Calculated properties

r²SCAN+rVV10 predicts that trichloro(cyclopentadienyl)hafnium adsorbed on a-HfO2 (6.7 OH/nm²) (1.19 nm² supercell) (remark: one patch of a glass that a learned potential made) has a shortest distance from the molecule's Hf to the surface's O of 2.17 Å, a shortest distance from the molecule's Cl to the surface's Hf of 2.77 Å, a shortest distance from the molecule's Cl to the surface's H of 2.26 Å, an elongation of the molecule's most stretched Hf-Cl bond on adsorption of 9 % and a net Bader charge of the adsorbed molecule of -0.10 e.
r²SCAN+rVV10 gives tetrakis(tert-butoxo)hafnium adsorbed on hydroxylated monoclinic ZrO2(-111) with 4.5 bridging OH nm⁻² (1.33 nm² supercell) (remark: includes a rearrangement of the surface) a shortest distance from the molecule's Hf to the surface's O of 2.15 Å, a shortest distance from the molecule's O to the surface's Zr of 2.20 Å, a shortest distance from the molecule's O to the surface's H of 1.87 Å, an elongation of the molecule's most stretched Hf-O bond on adsorption of 19 % and a net Bader charge of the adsorbed molecule of -0.03 e.
r²SCAN+rVV10 predicts that tetraisopropoxohafnium adsorbed on β-Si3N4(0001) with 6.0 OH and 6.0 NH per nm² (1.50 nm² cell) (remark: the slab has a lower form) has a shortest distance from the molecule's Hf to the surface's O of 2.34 Å, a shortest distance from the molecule's O to the surface's H of 1.77 Å, an elongation of the molecule's most stretched Hf-O bond on adsorption of 6 % and a net Bader charge of the adsorbed molecule of 0.04 e.
r²SCAN+rVV10 gives HfCl4 adsorbed on a-TiO2 (4.1 OH/nm²) (1.46 nm² supercell) (remark: one patch of a glass that a learned potential made) a shortest distance from the molecule's Hf to the surface's O of 2.14 Å, a shortest distance from the molecule's Cl to the surface's Ti of 2.54 Å, an elongation of the molecule's most stretched Hf-Cl bond on adsorption of 15 % and a net Bader charge of the adsorbed molecule of -0.06 e.
r²SCAN+rVV10 gives tetrakis(dimethylamido)hafnium adsorbed on a full inhibitor layer of (dimethylamino)trimethylsilane (bound by SiMe3(NMe2) + H* → SiC3H9* + C2H7N; 2.7 per nm²), less one molecule per cell, on amorphous MoO3 with 4.1 OH/nm² (model of the native oxide on Mo) (1.46 nm² supercell) (remark: one patch of a glass that a learned potential made) a shortest distance from the molecule's Hf to the surface's O of 2.18 Å, a height of the precursor's Hf above the undisturbed layer's top heavy atom of -0.8 Å and a net Bader charge of the adsorbed molecule of 0.94 e.
r²SCAN+rVV10 predicts that HfCl4 adsorbed on a full inhibitor layer of aniline (bound by aniline + OH* → C6H6N* + H2O; 4.5 per nm²), less one molecule per cell, on amorphous Al2O3 with 7.2 OH per nm² (1.11 nm² cell) (remark: one patch of a glass that a learned potential made; the slab has a lower form) has a shortest distance from the molecule's Hf to the surface's O of 2.31 Å, a shortest distance from the molecule's Hf to an inhibitor's N of 2.37 Å, a shortest distance from the molecule's Cl to the surface's Al of 2.33 Å, a height of the precursor's Hf above the undisturbed layer's top heavy atom of -3.1 Å and a net Bader charge of the adsorbed molecule of -0.16 e.
r²SCAN+rVV10 predicts that HfCl4 adsorbed on ruthenium (0001) surface with an ordered (2×2) oxygen adlayer in hcp hollows at 1/4 monolayer coverage (1.01 nm² supercell) has a shortest distance from the molecule's Hf to the surface's O of 2.01 Å, a shortest distance from the molecule's Hf to the surface's Ru of 2.74 Å, a shortest distance from the molecule's Cl to the surface's Ru of 2.49 Å, an elongation of the molecule's most stretched Hf-Cl bond on adsorption of 10 % and a net Bader charge of the adsorbed molecule of 0.00 e.
r²SCAN+rVV10 predicts that HfI4 adsorbed on methylated amorphous SiO2 as a model for SiOCH, with 2.8 Si–CH3 nm⁻² and 1.4 OH nm⁻² (1.45 nm² supercell) (remark: one patch of a glass that a learned potential made; the slab may have a lower form) has a shortest distance from the molecule's Hf to the surface's O of 2.38 Å, an elongation of the molecule's most stretched Hf-I bond on adsorption of 7 % and a net Bader charge of the adsorbed molecule of 0.03 e.